Computed values

Crystal & Symmetry & Case & Method & Remark & Result \\
\hline
Au$_2$BiY$_2$ & P4/mbm, no. 127 & (100) surface, t$_{film}$ = 11.8 Å & MS-PBEl & - & electronic DOS in a window of about ±0.2 eV centered on the Fermi energy 0.639 states/eV per atom \\
blue gold (AuIn$_2$) & - & (311) surface, t$_{film}$ = 7.9 Å & DFT (LDA) & - & electronic DOS in a window of about ±0.2 eV centered on the Fermi energy 0.454 states/eV per atom \\
CoFePd$_2$ & I4/mmm, no. 139 & (100) surface, t$_{film}$ = 3.7 Å & PBEsol+SOC & - & electronic DOS in a window of about ±0.2 eV centered on the Fermi energy 1.079 states/eV per atom; largest local magnetic moment (spin contribution) 3.123 μ_B; maximum absolute local orbital moment 0.076 μ_B \\
NiPRh & P$\bar{6}$2m, no. 189 & (10$\bar{1}$0) surface, t$_{film}$ = 20.4 Å & r2SCAN+rVV10 & - & electronic DOS in a window of about ±0.2 eV centered on the Fermi energy 0.496 states/eV per atom \\
MoV$_3$W$_3$ & P$\bar{1}$, no. 2 & (001) surface, t$_{film}$ = 12.1 Å & hybrid DFT (HSE06) & - & electronic DOS in a window of about ±0.2 eV centered on the Fermi energy 0.534 states/eV per atom \\
Co$_2$Mg$_3$Y$_2$ & Cmmm, no. 65 & (100) surface, t$_{film}$ = 9.3 Å & DFT-PBEsol & - & electronic DOS in a window of about ±0.2 eV centered on the Fermi energy 0.888 states/eV per atom \\
Hf4MoPd3 & P4/mmm & - & vdW-DF-cx & - & electronic DOS in a window of about ±0.2 eV centered on the Fermi energy 0.863 states/eV per atom \\
Al$_2$BaZn & R$\bar{3}$m, no. 166 & (11$\bar{2}$0) surface, t$_{film}$ = 4.3 Å & r2SCAN+D3(BJ)-ATM & - & electronic DOS in a window of about ±0.2 eV centered on the Fermi energy 0.578 states/eV per atom \\
RhTi & Cmcm, no. 63 & - & HISS & - & electronic DOS in a window of about ±0.2 eV centered on the Fermi energy 0.232 states/eV per atom \\
AlCoHf & P$\bar{6}$2m, no. 189 & (10$\bar{1}$0) surface, t$_{film}$ = 5.9 Å & DFT (LDA) & doubtful & electronic DOS in a window of about ±0.2 eV centered on the Fermi energy 0.878 states/eV per atom \\
AuMgZn$_2$ & I$\bar{4}$m2, no. 119 & (100) surface, t$_{film}$ = 8.1 Å & rev-vdW-DF2 & doubtful & electronic DOS in a window of about ±0.2 eV centered on the Fermi energy 0.320 states/eV per atom \\
FePt2 & I41/amd & (001) surface, 5.7 Å film & HISS & - & electronic DOS in a window of about ±0.2 eV centered on the Fermi energy 0.495 states/eV per atom; largest local magnetic moment (spin contribution) 3.727 μ_B \\
CaIn$_2$Ni & - & thin (001)-oriented layer, thickness ≈ 8 Å & vdW-DF3-opt2 & - & electronic DOS in a window of about ±0.2 eV centered on the Fermi energy 0.705 states/eV per atom \\
AlAu$_8$ & I4/mmm, no. 139 & (101) surface, t$_{film}$ = 10.8 Å & DFT-PBEsol & - & electronic DOS in a window of about ±0.2 eV centered on the Fermi energy 0.352 states/eV per atom \\
Co$_8$Cu & I4/mmm, no. 139 & (001) surface, t$_{film}$ = 5.2 Å & DFT (r2SCAN) & - & electronic DOS in a window of about ±0.2 eV centered on the Fermi energy 0.711 states/eV per atom; largest local magnetic moment (spin contribution) 2.029 μ_B \\
NSc$_2$ & I4$_1$/amd, no. 141 & (001) surface, t$_{film}$ = 7.1 Å & SCAN+rVV10 & - & electronic DOS in a window of about ±0.2 eV centered on the Fermi energy 1.191 states/eV per atom \\
As$_2$Rh$_2$Y & P4/nmm, no. 129 & - & DFT (r2SCAN) & - & electronic DOS in a window of about ±0.2 eV centered on the Fermi energy 0.567 states/eV per atom \\
ORuZr$_3$ & - & thin (110)-oriented layer, approximately 9 Å thick, indexed in the ordered unit cell, with Ti on the outermost Zr sites & DFT (r2SCAN) & - & electronic DOS in a window of about ±0.2 eV centered on the Fermi energy 0.836 states/eV per atom \\
VRu2Ga & Fm-3m & (110) surface, 4.2 Å film & DFT-PBEsol & - & electronic DOS in a window of about ±0.2 eV centered on the Fermi energy 0.903 states/eV per atom \\
Ir$_5$Ta$_4$Zn & P4/mmm, no. 123 & - & hybrid DFT (HSE06) & - & electronic DOS in a window of about ±0.2 eV centered on the Fermi energy 0.615 states/eV per atom \\
Sn$_2$SrZn$_2$ & P2$_1$/m, no. 11 & (100) surface, t$_{film}$ = 9.4 Å & DFT-PBEsol & doubtful & electronic DOS in a window of about ±0.2 eV centered on the Fermi energy 0.260 states/eV per atom \\
S$_4$Se$_2$Sn$_2$Ta & C2/m, no. 12 & atomically thin sheet, 2 ML & rVV10 & doubtful: the cells may differ in a second way, such as a distortion that only some of them made, so their differences needn't come from the stated change & electronic DOS in a window of about ±0.2 eV centered on the Fermi energy 0.228 states/eV per atom \\
MgSc4PdCu2 & R-3m & (11-20) surface, 11.7 Å film & hybrid DFT (HSE06) & - & electronic DOS in a window of about ±0.2 eV centered on the Fermi energy 0.638 states/eV per atom \\
PtSbTe & P213 & (001) surface, 6.5 Å film & rMS-RPBEl & doubtful: the cells may differ in a second way, such as a distortion that only some of them made, so their differences needn't come from the stated change & electronic DOS in a window of about ±0.2 eV centered on the Fermi energy 0.833 states/eV per atom \\